Task: estimate the optB88-vdW//rev-vdW-DF2 result for the reaction Rh(EtCp)(chd)* + H* → Rh(chd)* + EtCpH* on Rh(211) (EtCpH: 1-ethylcyclopentadiene, chd: 1,3-cyclohexadiene) (remark: the same calculation in rev-vdW-DF2 missed its lab check; an adsorbate's ring lies on the surface, and has nearly left its metal; the path may rise further; only an estimate, as no saddle converged).
Answer: barrier height from the separately adsorbed reactants 2.80 eV

Q: What does transition-state theory with Eckart tunneling on ωB97M-V//ωB97X-D3(BJ) give for the gas-phase reaction of Pt(CH2CHCH2)2 with CH3CH2I giving the oxidative-addition product Pt(CH2CHCH2)2(C2H5)I (remark: this method missed its lab check on rates; may be far slower at low pressure; backside and radical paths weren't searched)?
A: The log10 of the reaction efficiency k/k_coll at 100 °C in the high-pressure limit is -23.3, the log10 of the reaction efficiency k/k_coll at 200 °C in the high-pressure limit is -19.4, the log10 of the reaction efficiency k/k_coll at 300 °C in the high-pressure limit is -16.9 and the log10 of the reaction efficiency k/k_coll at 400 °C in the high-pressure limit is -15.1.

Task: estimate the ωB97M-V/SMD//B3LYP-D4 with 12 explicit outer waters result for [Ce(SO4)(OH)(H2O)7]⁺ dissolved in water (tricapped trigonal prismatic, singlet, ligand bound by 1 sulfuryl O; ligand, in any protonation state: sulfate).
Answer: total intrinsic atomic orbital (IAO) charge on the outer waters 0.36 e

Task: estimate the rev-vdW-DF2 result for the band of the C-O stretch of O bonded to C and Hf (mixed with the Si-O stretch of O bonded to Hf and Si; the lower in wavenumber of 2 such; one mode per cell) at the reacting site after the step O-HfCl3* + iPrOH → O-HfCl2(OiPr)* + HCl (earlier: HfCl4 binds at O-H and loses Cl as HCl) on α-cristobalite SiO2(101) surface with 4.9 single silanol groups per nm² (1.6 nm² cell) (remark: the product may have lower forms).
Answer: average length of the bonds undergoing the stretching vibration 1.427 Å